Simulation summary

Crystal & Space group & System & Theory & Energy relative to the unstrained cell [meV/atom] & Mean in-plane stress, positive in tension [GPa] \\
\hline
WC-type NbN & - & +1.5% isotropic strain within the (11-20) plane & SevenNet-l3i5 (machine-learned potential) & 10.81 & 10.29 \\
Ge3N4 & P31c & -2.4% biaxial strain in the (0001) plane, other dimensions held & PET-OMAD-S (machine-learned potential) & 19.11 & -10.63 \\